First-principles data

[DFT-r2SCAN] In2PaVO8 (Cmmm): electron m* (∥ c) = 1.2 m0, me* along a = 2.8 m0, conduction-band effective mass along b = 3.8 m0
[DFT-r2SCAN] K4V2O5S2 (C2/m): effective mass of electrons at an angle of 2° to the normal of the (100) plane = 1.4 m0, conduction-band effective mass along b = 2.6 m0, conduction-band effective mass at 2° from the c axis = 4.6 m0